Computed values

r²SCAN run on MgB2GeN4 [I-42m], +2.4% uniaxial strain along [100] finished: unit-cell parameter c = 8.366 angstrom, crystallographic density Dx = 4.240 g/cm³, average distance from each atom to its closest neighbor = 1.711 angstrom, minimum first-shell coordination distance d_min of Ge = 1.854 angstrom, maximum first-shell bond length around germanium = 1.854 angstrom, mean transverse strain ε_trans = -0.700 %
PET-OMAD-S (machine-learned potential) run on rhombohedral Ga5N3P2 [No. 166] finished: elastic modulus C44 = 70.31 GPa, Poisson's ratio (Voigt–Reuss–Hill average) = 0.335, isotropic aggregate VP = 5.925 km s⁻¹, polycrystalline transverse sound velocity = 2.953 km s⁻¹, Debye temperature ΘD from the average sound velocity = 430.9 K